GaIn3P4 [Amm2, orthorhombic], Sn(Ga) center, 1 in every 4 substituted by DFT-r2SCAN (remark: doubtful: it includes the strain energy of another functional's geometry) => substitution energy 1.4 eV
MoSi4W [P2, monoclinic], Nb(W) center (site 2 of 2), 1 in every 6 substituted by DFT-PBEsol => substitution energy -0.9 eV